First-principles data

Formula & Symmetry & Case & Theory & Remark & Result \\
\hline
Cd6 S1 Se1 Te4 & P3m1, No. 156 & Se_Te^{×} (site 1 of 4), 36-atom supercell & DFT (LDA) & - & theoretical occupied-unoccupied gap 0.028 eV \\
Bi3Te2S & P-3m1 & - & r²SCANh & - & theoretical occupied-unoccupied gap 0.157 eV \\
C1 Cr1 Hf1 N1 & Cm, No. 8 & vanadium dopant on a Cr site, 1 in every 8 substituted & r²SCAN+rVV10 & doubtful: the moment doesn't fit the electron count, so bands are partly filled on this k-mesh & theoretical occupied-unoccupied gap 0.000 eV \\
Al1 Ga2 N3 & P-4m2, No. 115 & C_N (site 1 of 3), 1 in every 24 substituted & hybrid DFT (HSE06) & - & theoretical occupied-unoccupied gap 0.000 eV \\
Ge9 Si2 Sn1 & Cm, No. 8 & As_Ge (site 4 of 9), 1 in every 27 substituted & DFT (PBEsol) & - & theoretical occupied-unoccupied gap 0.000 eV \\
Pd2Te2SeS & P21 & neutral S vacancy, 24-atom cell & rev-vdW-DF2 & - & theoretical occupied-unoccupied gap 0.106 eV \\
zirconium trisulfide & - & Cl_S (3-fold site) in a sheet, Cl doping level: 8.33% & HSEsol & - & theoretical occupied-unoccupied gap 0.000 eV \\
Ca2MnSbO6 & P21/m & - & optB88-vdW & not the ground state & theoretical occupied-unoccupied gap 0.133 eV \\
HfPdSi & Pnma & - & vdW-DF2 & - & theoretical occupied-unoccupied gap 0.000 eV \\
cubic cesium manganese chloride & - & Fe_Mn, 1 in every 8 substituted & hybrid DFT (HSE06) & - & theoretical occupied-unoccupied gap 3.951 eV; M_tot per cell 1 Bohr magnetons; maximum site-projected spin moment 4.531 Bohr magnetons \\
Ge6 Si1 Sn1 & P3m1, No. 156 & Bi_Ge (site 8 of 12), 1 in every 36 substituted & vdW-DF2 & - & theoretical occupied-unoccupied gap 0.000 eV \\
cubic tin dioxide & Pa-3, No. 205 & Si_O, 1 in every 16 substituted & DD-RSH-CAM & - & theoretical occupied-unoccupied gap 1.750 eV \\
As2 Bi4 S3 & P-3m1, No. 164 & Te_S (3-fold site), 1 in every 12 substituted & DD-RSH-CAM+SOC & - & theoretical occupied-unoccupied gap 0.000 eV \\
rubidium silver bismuth chloride & I4/m, No. 87 & O_Cl (4-fold site), 1 in every 18 substituted & DFT (r2SCAN) & - & theoretical occupied-unoccupied gap 0.000 eV \\
In5GaP2Sb4 & Pmm2 & Cd substituting for In (site 4 of 5), 1 in 10 & DFT (r2SCAN) & - & theoretical occupied-unoccupied gap 0.000 eV \\
Br6 In1 Tl2 Y1 & R3, No. 146 & Pb_In, 1 in every 4 substituted & DD-r²SCANH & - & theoretical occupied-unoccupied gap 2.585 eV; M_tot per cell 1 Bohr magnetons; maximum site-projected spin moment 0.370 Bohr magnetons \\
Hf1 Pt2 Se8 Sn1 & P2/m, No. 10 & Rh_Pt (site 2 of 2), 1 in every 4 substituted & DFT (LDA) & - & theoretical occupied-unoccupied gap 0.000 eV \\
Ga2 Hg1 S2 Se2 & C2, No. 5 & V_Ga^{×} (site 2 of 2), 35-atom supercell & HSEsol & - & theoretical occupied-unoccupied gap 1.135 eV; M_tot per cell 1 Bohr magnetons; maximum site-projected spin moment 0.332 Bohr magnetons \\
beta-GaS & P63/mmc & Pb substituting for Ga, 25% Pb & HSE06+D3(BJ) & - & theoretical occupied-unoccupied gap 0.000 eV \\
As3 Ga5 In1 Sb3 & Pm, No. 6 & - & DFT (LDA) & - & theoretical occupied-unoccupied gap 0.000 eV \\
Pb2SeTe & I41/amd & neutral Se vacancy, 32-atom cell & DFT (r2SCAN) & - & theoretical occupied-unoccupied gap 0.000 eV \\
beta-mercury sulfide & F-43m, No. 216 & O_S, O doping level: 3.7% & OFR2 & - & theoretical occupied-unoccupied gap 0.000 eV \\
Ga4 In2 P1 Sb5 & P3m1, No. 156 & - & hybrid DFT (HSE06) & - & theoretical occupied-unoccupied gap 0.094 eV \\
Pb3 Se4 Sn1 & Pmn21, No. 31 & Pb_Se^{×} (site 3 of 3), 32-atom supercell & hybrid DFT (HSE06) & - & theoretical occupied-unoccupied gap 0.000 eV \\
Sr2CuF6 & Cmce & neutral Sr vacancy, 36-atom cell & DD-r²SCANH & - & theoretical occupied-unoccupied gap 3.626 eV; maximum site-projected spin moment 0.869 Bohr magnetons \\
chalcopyrite CuGaS2 & I-42d & B substituting for Cu, 1 in 8 & DFT (PBEsol) & - & theoretical occupied-unoccupied gap 0.000 eV \\
Sb6 Se2 Te7 & P1, No. 1 & Bi_Sb (site 6 of 6), 1 in every 12 substituted & r²SCAN+D3(BJ) & - & theoretical occupied-unoccupied gap 0.148 eV \\
C2 O6 Rb1 Tl1 & R-3, No. 148 & V_C^{×}, 30-atom supercell & DFT (r2SCAN) & - & theoretical occupied-unoccupied gap 1.439 eV \\
Ba1 Pt1 Te1 & P63/mmc, No. 194 & - & DFT (r2SCAN) & - & theoretical occupied-unoccupied gap 0.000 eV \\
stannite Cu2CdGeTe4 & - & Ni_Cu, 1 in every 8 substituted & TM & - & theoretical occupied-unoccupied gap 0.000 eV \\
cuprous oxide & Pn-3m, No. 224 & Bi_Cu, 1 in every 16 substituted & DFT (PBEsol) & doubtful: the moment doesn't fit the electron count, so bands are partly filled on this k-mesh & theoretical occupied-unoccupied gap 0.000 eV \\
Ag4 Rb2 S3 & C2/m, No. 12 & As_S (site 2 of 3), 1 in every 12 substituted & PBEsol+D3(BJ) & - & theoretical occupied-unoccupied gap 0.000 eV \\